Calculated properties

Compound & Space group & System & Method & Remark & Result \\
\hline
cobalt(II) fluorosulfate & P3̄, No. 147 & - & r²SCAN & - & computed widest gap near the Fermi level 1.797 eV; computed gap between filled and empty levels 1.797 eV \\
Sr₈Cu₇Pd & Pmm2, No. 25 & middle pair & BEEF-vdW & - & density of states within about 0.4 eV of the Fermi level 0.598 states/eV per atom \\
Au5In & P4/mmm & Hg substituting for In, 1 in 4 & PBEsol+D3(BJ) & - & density of states within about 0.4 eV of the Fermi level 0.321 states/eV per atom \\
MoPAs & C2/m, No. 12 & - & optB88-vdW & - & density of states within about 0.4 eV of the Fermi level 0.324 states/eV per atom \\
CrPd₉Au₂ & P4/mmm, No. 123 & neutral antisite Au on the Pd sublattice (site 2 of 4), 24-atom cell & GGA-PBEsol & not the ground state; doubtful & net spin moment of the cell 5.558 μB \\
Sc2Pt3Sn & P-3m1 & (10-10) surface, 11.9 Å film & r²SCAN & - & surface energy 1.2 J/m² \\
Zr₃CAs & Cmcm, No. 63 & - & GGA-PBEsol & - & density of states within about 0.4 eV of the Fermi level 0.437 states/eV per atom \\
Cs3RbHg4 & P1 & - & PET-MAD-S 1.6 (machine-learned potential) & - & energy of formation -0.2 eV per atom \\
Ca₂IrRhO₆ & C2/m, No. 12 & - & vdW-DF-C09 & doubtful: it includes the strain energy of another functional's geometry & energy of formation -2.1 eV per atom \\
TlNbOF₄ & C2, No. 5 & Ge replacing Nb, 1 in 4 & r²SCAN & doubtful: it includes the strain energy of another functional's geometry & substitution energy 6.5 eV \\
NiAuCu₂Zn₄ & R3̄m, No. 166 & neutral Zn vacancy (next to 3 Au, 4 Cu, 1 Ni and 6 Zn), 32-atom cell & GGA-PBEsol & - & density of states within about 0.4 eV of the Fermi level 0.323 states/eV per atom \\
Hf3Zr3TaN8 & R-3m & neutral Zr vacancy, 30-atom cell, from the pure elements & vdW-DF3-opt1 & doubtful: it includes the strain energy of another functional's geometry & defect formation energy 3.7 eV \\
LaScPt2Zn & I-4m2 & - & r²SCAN & - & volume 21 Å³ per atom \\
Sc₃Zn₉Al₂ & C2/m, No. 12 & neutral antisite Zn on the Al sublattice, 28-atom cell & GGA-PBEsol & - & density of states within about 0.4 eV of the Fermi level 0.471 states/eV per atom \\
Ti2PSe2 & R-3m & - & rVV10 & - & bulk modulus 54 GPa \\
Ni₂HfGe₂ & P4/nmm, No. 129 & - & WC & - & computed band gap 0.0 eV \\
Rh₄Pt₅ & I4/mmm, No. 139 & - & GGA-PBEsol & - & volume 14 Å³ per atom \\
Ta₃Sn & Pm3̄n, No. 223 & Cd replacing Sn, 12.5% Cd & HSE06 & - & density of states within about 0.4 eV of the Fermi level 0.796 states/eV per atom \\
(110) Ba₂Zn surface & I4/mmm, No. 139 & 14.3 Å film & HSE06 & - & density of states within about 0.2 eV of the Fermi level 0.939 states/eV per atom \\
Cs₂TaBr₄I₂ & I4/mmm, No. 139 & - & PET-MAD-S 1.6 (machine-learned potential) & - & volume 38 Å³ per atom \\
(010) RuNi₄ surface & Immm, No. 71 & 7.1 Å film & GGA-PBEsol & - & density of states within about 0.2 eV of the Fermi level 1.885 states/eV per atom \\
Mn3N2 & - & (101) film, about 11 Å thick, with Co for the outermost Mn & HSE06 & - & computed band gap 0.0 eV \\
ScGa₂CrO₆ & R3, No. 146 & - & GGA-PBEsol & - & elastic Debye temperature 610.3 K \\
Pd₅O₈ & F4̄3m, No. 216 & - & HSE06 & - & volume 13 Å³ per atom \\